DFT results

Formula; Case; Method; Remark; Initial-state contribution to the O 1s binding energy shift from the average over O atoms in the defect-free film [eV]; ΔEB(O 1s, initial state) with respect to the same site in the defect-free cell [eV]
amorphous In-Ga-Zn-O (In:Ga:Zn = 2:2:1); "O atom (bonded to 1 In and 2 Ga; 3.22 Å from the defect) at interstitial H (charge +1; as a hydroxyl; nearest metals Ga at 2.3 Å, Zn at 2.5 Å, Zn at 2.9 Å, In at 3.0 Å and In at 3.1 Å)"; r2SCAN; "not checked against measurements; a learned potential made the glass; without the cell's charged background, about 0.2 eV higher per unit of positive charge; with the core hole its sign may differ"; -0.21; 0.03
amorphous In-Zn oxide (In:Zn = 1:2); "O atom (bonded to 1 In and 3 Zn; 3.15 Å from the defect) at an O vacancy (charge +2; the missing O was bonded to 1 In and 3 Zn; nearest metals In at 2.3 Å, Zn at 2.4 Å, Zn at 2.5 Å, Zn at 2.7 Å and Zn at 3.3 Å)"; r2SCAN; "not checked against measurements; a learned potential made the glass; without the cell's charged background, about 0.2 eV higher per unit of positive charge; with the core hole its sign may differ"; 0.55; 0.00
amorphous InGaZnO4 with a low mass density of 5.53 g cm⁻³; "O atom (bonded to 1 Ga and 2 Zn; 3.32 Å from the defect) at an O vacancy holding one H (charge -1; as H on metal; the missing O was bonded to 1 Ga and 2 Zn; nearest metals Ga at 1.8 Å, Zn at 2.1 Å, Zn at 2.6 Å, In at 2.9 Å and Ga at 3.1 Å)"; r2SCAN; "not checked against measurements; a learned potential made the glass; the structure isn't a minimum in HSE06; it may ionize in a larger cell; metals trap two of the electrons, and in HSE06 such forms are almost never as stable as charge +1; includes a lasting rearrangement of the glass; without the cell's charged background, about 0.2 eV higher per unit of positive charge; with the core hole its sign may differ"; 0.26; 0.27
amorphous In-Ga-Zn oxide (In:Ga:Zn = 1:3:2); "O atom (bonded to 1 In, 1 Ga and 1 Zn; 2.87 Å from the defect) at interstitial H (charge -1; as H on metal; nearest metals Zn at 1.6 Å, In at 2.1 Å, Ga at 2.4 Å, Ga at 3.1 Å and Ga at 3.2 Å)"; r2SCAN; "not checked against measurements; a learned potential made the glass; usually not the lowest form at this charge; includes a lasting rearrangement of the glass; without the cell's charged background, about 0.2 eV higher per unit of positive charge; with the core hole its sign may differ"; -0.04; 0.14
amorphous In-Ga-Zn-O (In:Ga:Zn = 3:2:1); "O atom (bonded to 1 In, 1 Ga and 1 Zn; to 2 In, 1 Ga and 1 Zn without the defect; 2.34 Å from the defect) at an O vacancy holding one H (charge +1; as H on metal; the missing O was bonded to 3 In and 1 Ga; nearest metals Ga at 2.1 Å, In at 2.2 Å, In at 2.3 Å, In at 2.6 Å and Zn at 3.6 Å)"; r2SCAN; "not checked against measurements; a learned potential made the glass; without the cell's charged background, about 0.2 eV higher per unit of positive charge; with the core hole its sign may differ"; -0.21; 0.17
amorphous In-Ga-Zn-O (In:Ga:Zn = 4:1:1); "O atom (bonded to 4 In; to 3 In without the defect; 2.97 Å from the defect) at interstitial H (charge -1; as H on metal; nearest metals Zn at 1.8 Å, In at 1.8 Å, In at 2.8 Å, Ga at 2.9 Å and In at 3.0 Å)"; r2SCAN; "not checked against measurements; a learned potential made the glass; usually not the lowest form at this charge; without the cell's charged background, about 0.2 eV higher per unit of positive charge; with the core hole its sign may differ"; -0.26; -0.11
amorphous In-Zn-O with In:Zn = 1:1; "O atom (neighbours Zn at 2.03 Å (which has 4 O), Zn at 2.07 Å (4 O), In at 2.10 Å (5 O), In at 2.18 Å (6 O); 2.52 Å from the defect) at an O vacancy holding one H (charge -1; as H on metal; the missing O was bonded to 2 In and 1 Zn; nearest metals In at 1.9 Å, Zn at 2.1 Å, In at 2.2 Å, In at 3.2 Å and Zn at 3.6 Å)"; r2SCAN; "not checked against measurements; a learned potential made the glass; the structure isn't a minimum in HSE06; it may ionize in a larger cell; metals trap two of the electrons, and in HSE06 such forms are almost never as stable as charge +1; without the cell's charged background, about 0.2 eV higher per unit of positive charge; with the core hole its sign may differ"; -0.07; 0.39
amorphous In-Ga-Zn-O (In:Ga:Zn = 10:1:1); "O atom (bonded to 3 In and 1 Ga; 3.31 Å from the defect) at interstitial H (charge +1; as a hydroxyl; nearest metals In at 2.6 Å, In at 2.7 Å, In at 2.7 Å, Ga at 2.9 Å and In at 3.0 Å)"; r2SCAN; "not checked against measurements; a learned potential made the glass; without the cell's charged background, about 0.2 eV higher per unit of positive charge; with the core hole its sign may differ"; 0.54; 0.07
amorphous In-Ga-Zn-O (In:Ga:Zn = 5:1:3); "O atom (bonded to 2 In and 2 Zn; 3.36 Å from the defect) at an O vacancy holding one H (charge +1; as H on metal; the missing O was bonded to 3 In and 1 Zn; nearest metals Zn at 1.6 Å, In at 2.1 Å, In at 2.6 Å, Zn at 3.0 Å and In at 3.0 Å)"; r2SCAN; "not checked against measurements; a learned potential made the glass; without the cell's charged background, about 0.2 eV higher per unit of positive charge; with the core hole its sign may differ"; 0.05; -0.02
amorphous In-Ga-Zn oxide (In:Ga:Zn = 2:1:1); "O atom (bonded to 1 In, 1 Ga and 1 Zn; 3.82 Å from the defect) at interstitial H (charge -1; as a hydroxyl; nearest metals In at 2.6 Å, In at 2.6 Å, Ga at 2.6 Å, In at 3.0 Å and In at 3.1 Å)"; r2SCAN; "not checked against measurements; a learned potential made the glass; it may ionize in a larger cell; metals trap two of the electrons, and in HSE06 such forms are almost never as stable as charge +1; includes a lasting rearrangement of the glass; without the cell's charged background, about 0.2 eV higher per unit of positive charge; with the core hole its sign may differ"; -0.15; -0.02
amorphous In-Ga-Zn-O (In:Ga:Zn = 4:2:3); "O atom (neighbours Zn at 1.88 Å (which has 4 O), In at 2.05 Å (4 O), In at 2.17 Å (6 O); 2.76 Å from the defect) at interstitial H (charge -1; as H on metal; nearest metals In at 2.0 Å, In at 2.0 Å, In at 2.3 Å, Zn at 3.0 Å and Zn at 3.0 Å)"; r2SCAN; "not checked against measurements; a learned potential made the glass; usually not the lowest form at this charge; includes a lasting rearrangement of the glass; without the cell's charged background, about 0.2 eV higher per unit of positive charge; with the core hole its sign may differ"; -0.62; -1.12
amorphous Ga-Zn-O with Ga:Zn = 1:5; "O atom (bonded to 1 Ga and 3 Zn; to 4 Zn without the defect; 2.51 Å from the defect) at an O vacancy holding one H (charge -1; as H on metal; the missing O was bonded to 4 Zn; nearest metals Zn at 1.8 Å, Zn at 1.8 Å, Zn at 2.2 Å, Zn at 2.7 Å and Zn at 3.3 Å)"; r2SCAN; "not checked against measurements; a learned potential made the glass; metals trap two of the electrons, and in HSE06 such forms are almost never as stable as charge +1; without the cell's charged background, about 0.2 eV higher per unit of positive charge; with the core hole its sign may differ"; -0.10; -0.11
amorphous In2O3; "O atom (bonded to 3 In; 3.09 Å from the defect) at interstitial H (charge +1; as a hydroxyl; nearest metals In at 2.5 Å, In at 2.6 Å, In at 2.9 Å, In at 3.1 Å and In at 3.3 Å)"; r2SCAN; "not checked against measurements; a learned potential made the glass; the structure isn't a minimum in HSE06; without the cell's charged background, about 0.2 eV higher per unit of positive charge; with the core hole its sign may differ"; -0.31; 0.01
amorphous In-Ga-O with In:Ga = 2:1; "O atom (bonded to 2 In and 2 Ga; 3.59 Å from the defect) at an O vacancy (charge +2; the missing O was bonded to 3 In and 1 Ga; nearest metals In at 2.1 Å, Ga at 2.1 Å, In at 2.4 Å, In at 2.7 Å and Ga at 3.1 Å)"; r2SCAN; "not checked against measurements; a learned potential made the glass; without the cell's charged background, about 0.2 eV higher per unit of positive charge; with the core hole its sign may differ"; 0.17; -0.03
amorphous Ga-Zn oxide (Ga:Zn = 5:1); "O atom (bonded to 2 Ga and 1 Zn; 2.77 Å from the defect) at an O vacancy (charge 0; the missing O was bonded to 2 Ga and 2 Zn; nearest metals Zn at 1.6 Å, Ga at 1.6 Å, Zn at 2.2 Å, Ga at 2.3 Å and Ga at 3.2 Å)"; r2SCAN; "not checked against measurements; a learned potential made the glass; with the core hole its sign may differ"; 0.37; -0.03
amorphous In-Ga-O with In:Ga = 1:1; "O atom (bonded to 1 In and 2 Ga; 3.13 Å from the defect) at interstitial H (charge -1; as a hydroxyl; nearest metals Ga at 2.6 Å, In at 2.6 Å, In at 2.6 Å, In at 2.7 Å and In at 3.2 Å)"; r2SCAN; "not checked against measurements; a learned potential made the glass; it may ionize in a larger cell; metals trap two of the electrons, and in HSE06 such forms are almost never as stable as charge +1; without the cell's charged background, about 0.2 eV higher per unit of positive charge; with the core hole its sign may differ"; -0.18; -0.03
amorphous In-Zn-O with In:Zn = 1:3; "O atom (neighbours Zn at 1.84 Å (which has 3 O), Zn at 1.92 Å (4 O), Zn at 2.01 Å (4 O), Zn at 2.12 Å (5 O); 2.83 Å from the defect) at an O vacancy (charge +2; the missing O was bonded to 2 In and 1 Zn; nearest metals In at 2.3 Å, Zn at 2.3 Å, In at 2.7 Å, Zn at 2.8 Å and Zn at 2.9 Å)"; r2SCAN; "not checked against measurements; a learned potential made the glass; without the cell's charged background, about 0.2 eV higher per unit of positive charge; with the core hole its sign may differ"; 0.11; 0.53
amorphous In-Ga-Zn-O (In:Ga:Zn = 3:1:1); "O atom (bonded to 3 In and 1 Ga; 3.37 Å from the defect) at interstitial H (charge -1; as H on metal; nearest metals In at 2.0 Å, In at 2.0 Å, In at 2.8 Å, In at 2.9 Å and In at 3.0 Å)"; r2SCAN; "not checked against measurements; a learned potential made the glass; usually not the lowest form at this charge; includes a lasting rearrangement of the glass; without the cell's charged background, about 0.2 eV higher per unit of positive charge; with the core hole its sign may differ"; 0.01; -0.12
amorphous Ga-Zn-O with Ga:Zn = 1:1; "O atom (bonded to 4 Zn; 3.03 Å from the defect) at interstitial H (charge -1; as H on metal; nearest metals Zn at 1.6 Å, Zn at 1.9 Å, Ga at 2.2 Å, Ga at 3.0 Å and Ga at 3.1 Å)"; r2SCAN; "not checked against measurements; a learned potential made the glass; usually not the lowest form at this charge; without the cell's charged background, about 0.2 eV higher per unit of positive charge; with the core hole its sign may differ"; -0.06; -0.02
amorphous In-Ga-Zn-O (In:Ga:Zn = 1:1:4); "O atom (bonded to 2 In and 1 Ga; 2.98 Å from the defect) at interstitial H (charge +1; as a hydroxyl; nearest metals Zn at 2.5 Å, Zn at 2.5 Å, In at 2.6 Å, Zn at 2.7 Å and In at 2.7 Å)"; r2SCAN; "not checked against measurements; a learned potential made the glass; includes a lasting rearrangement of the glass; without the cell's charged background, about 0.2 eV higher per unit of positive charge; with the core hole its sign may differ"; -0.26; 0.00
amorphous In-Ga-Zn-O (In:Ga:Zn = 3:1:2); "O atom (bonded to 4 In and 1 Zn; to 3 In and 1 Zn without the defect; 3.89 Å from the defect) at an O vacancy holding one H (charge +1; as H on metal; the missing O was bonded to 3 In and 1 Ga; nearest metals In at 2.0 Å, In at 2.2 Å, In at 2.3 Å, Ga at 2.8 Å and Zn at 3.2 Å)"; r2SCAN; "not checked against measurements; a learned potential made the glass; without the cell's charged background, about 0.2 eV higher per unit of positive charge; with the core hole its sign may differ"; -0.13; 0.01
amorphous In-Ga-Zn-O (In:Ga:Zn = 2:1:2); "O atom (bonded to 3 Zn; 3.16 Å from the defect) at an O vacancy (charge +2; the missing O was bonded to 2 In and 2 Zn; nearest metals In at 2.4 Å, Zn at 2.7 Å, In at 2.8 Å, Zn at 3.2 Å and In at 3.6 Å)"; r2SCAN; "not checked against measurements; a learned potential made the glass; includes a lasting rearrangement of the glass; without the cell's charged background, about 0.2 eV higher per unit of positive charge; with the core hole its sign may differ"; -0.22; -0.33
amorphous In-Ga-Zn oxide (In:Ga:Zn = 5:1:6); "O atom (bonded to 4 In; 2.67 Å from the defect) at an O vacancy holding two H (charge +2; as one H on metal and a hydroxyl; the missing O was bonded to 3 In; nearest metals In at 2.0 Å, In at 2.3 Å, In at 2.6 Å, In at 2.9 Å and In at 3.3 Å)"; r2SCAN; "not checked against measurements; a learned potential made the glass; without the cell's charged background, about 0.2 eV higher per unit of positive charge; with the core hole its sign may differ"; 0.32; 0.31
Ga2O3 with an amorphous structure; "O atom (bonded to 3 Ga; 3.72 Å from the defect) at an O vacancy (charge 0; the missing O was bonded to 3 Ga; nearest metals Ga at 1.2 Å, Ga at 1.9 Å, Ga at 2.5 Å, Ga at 3.3 Å and Ga at 3.4 Å)"; r2SCAN; "not checked against measurements; a learned potential made the glass; includes a lasting rearrangement of the glass; with the core hole its sign may differ"; 0.06; 0.26